According to OFR2, Fe substituting for Mn (Fe(Mn)) in MnRhCoGa in F-43m (substitution level 1/8) has a density of states within about 0.4 eV of the Fermi energy of 0.539 states/eV per atom, a spin polarization near the Fermi level of 54.15 %, a net spin magnetic moment per cell of 33.96 Bohr magnetons and a largest single-site spin moment (m_max) of 3.168 Bohr magnetons.

According to GGA-PBEsol, Mg substituting for Au (Mg(Au)) in AuCu2SbS4 in I-42m (substitution level 1/4) has a density of states within about 0.4 eV of the Fermi energy of 0.339 states/eV per atom.

According to r2SCAN meta-GGA, P substituting for Se in Ni3InSnSe2 in R-3m (1 in 8) has a density of states within about 0.4 eV of the Fermi energy of 0.474 states/eV per atom.

According to HSE12s, SrCu2O3 in Cmmm has a density of states within about 0.4 eV of the Fermi energy of 0.252 states/eV per atom.